Simulation summary

Q: What does r2SCAN+rVV10 give for the reaction N-H* + Sb(OEt)3 → N-Sb(OEt)2* + EtOH (first ligand exchange) on β-Si3N4 (0001) surface with NH2 and NH densities of 6.0 and 6.0 nm⁻², respectively (A = 1.50 nm² per surface cell)?
A: The H-O distance at the transition state (a bond that the reaction forms) is 1.24 Å, the Sb-N distance at the transition state (a bond that the reaction forms) is 2.12 Å, the N-H distance at the transition state (a bond that the reaction breaks) is 1.28 Å, the Sb-O distance at the transition state (a bond that the reaction breaks) is 2.43 Å and the lower bound on the transition state's imaginary frequency is 1065 cm-1.